DFT results

Y₂AgIn₂ (Amm2) was studied in r2SCAN, where its plasma frequency equals 3.90 eV, its rms Fermi velocity equals 4.41 ×10⁵ m/s, its resistivity times mean free path equals 15.6 ×10⁻¹⁶ Ω m², its lowest plasma frequency equals 3.40 eV, its highest plasma frequency equals 4.52 eV and its resistivity times mean free path along best axis equals 12.2 ×10⁻¹⁶ Ω m².
Sc6Ir5Cu (Cmmm) was studied in r2SCAN, where its plasma frequency equals 3.78 eV, its rms Fermi velocity equals 4.65 ×10⁵ m/s, its resistivity times mean free path equals 17.1 ×10⁻¹⁶ Ω m², its lowest plasma frequency equals 3.28 eV, its highest plasma frequency equals 4.14 eV and its resistivity times mean free path along best axis equals 14.8 ×10⁻¹⁶ Ω m².
YIr3B (Pm-3m) was studied in r2SCAN, where its plasma frequency equals 4.02 eV, its rms Fermi velocity equals 4.45 ×10⁵ m/s and its resistivity times mean free path equals 13.9 ×10⁻¹⁶ Ω m².
Y₂Zn₆In (P3̄m1) was studied in r2SCAN, where its plasma frequency equals 4.71 eV, its rms Fermi velocity equals 5.10 ×10⁵ m/s, its resistivity times mean free path equals 12.6 ×10⁻¹⁶ Ω m², its lowest plasma frequency equals 4.61 eV, its highest plasma frequency equals 4.91 eV and its resistivity times mean free path along best axis equals 11.4 ×10⁻¹⁶ Ω m².
V₁₂Zn₃Al (Pmmm) was studied in r2SCAN, where its plasma frequency equals 1.71 eV, its rms Fermi velocity equals 1.28 ×10⁵ m/s, its resistivity times mean free path equals 24.0 ×10⁻¹⁶ Ω m², its lowest plasma frequency equals 1.61 eV, its highest plasma frequency equals 1.77 eV and its resistivity times mean free path along best axis equals 23.3 ×10⁻¹⁶ Ω m².
Within r2SCAN, Mg₆IrCu₅ (Cmmm) is found to have a plasma frequency of 6.32 eV, a rms Fermi velocity of 8.10 ×10⁵ m/s, a resistivity times mean free path of 10.4 ×10⁻¹⁶ Ω m², a lowest plasma frequency of 6.06 eV, a highest plasma frequency of 6.53 eV and a resistivity times mean free path along best axis of 9.94 ×10⁻¹⁶ Ω m².
La5Ga3 (I4/mcm) was studied in r2SCAN, where its plasma frequency equals 2.06 eV, its rms Fermi velocity equals 2.40 ×10⁵ m/s, its resistivity times mean free path equals 31.0 ×10⁻¹⁶ Ω m², its lowest plasma frequency equals 1.93 eV, its highest plasma frequency equals 2.29 eV and its resistivity times mean free path along best axis equals 27.4 ×10⁻¹⁶ Ω m².
Within r2SCAN, TmAu₄ (I4/m) is found to have a plasma frequency of 5.13 eV, a rms Fermi velocity of 8.21 ×10⁵ m/s, a resistivity times mean free path of 16.6 ×10⁻¹⁶ Ω m², a lowest plasma frequency of 5.10 eV, a highest plasma frequency of 5.14 eV and a resistivity times mean free path along best axis of 15.9 ×10⁻¹⁶ Ω m².
Y₂PdSi₃ (Imm2) was studied in r2SCAN, where its plasma frequency equals 3.78 eV, its rms Fermi velocity equals 4.82 ×10⁵ m/s, its resistivity times mean free path equals 18.1 ×10⁻¹⁶ Ω m², its lowest plasma frequency equals 3.47 eV, its highest plasma frequency equals 4.13 eV and its resistivity times mean free path along best axis equals 14.7 ×10⁻¹⁶ Ω m².
LuNiGa (Pnma) was studied in r2SCAN, where its plasma frequency equals 3.80 eV, its rms Fermi velocity equals 4.11 ×10⁵ m/s, its resistivity times mean free path equals 14.8 ×10⁻¹⁶ Ω m², its lowest plasma frequency equals 2.98 eV, its highest plasma frequency equals 4.41 eV and its resistivity times mean free path along best axis equals 11.2 ×10⁻¹⁶ Ω m².
Within r2SCAN, Sc₂SeS (R3̄m) is found to have a plasma frequency of 3.86 eV, a rms Fermi velocity of 4.79 ×10⁵ m/s, a resistivity times mean free path of 17.3 ×10⁻¹⁶ Ω m², a lowest plasma frequency of 2.53 eV, a highest plasma frequency of 4.38 eV and a resistivity times mean free path along best axis of 13.8 ×10⁻¹⁶ Ω m².
Sr₅Zn₂Sn (I4/mcm) was studied in r2SCAN, where its plasma frequency equals 1.99 eV, its rms Fermi velocity equals 2.65 ×10⁵ m/s, its resistivity times mean free path equals 36.1 ×10⁻¹⁶ Ω m², its lowest plasma frequency equals 1.08 eV, its highest plasma frequency equals 2.32 eV and its resistivity times mean free path along best axis equals 27.4 ×10⁻¹⁶ Ω m².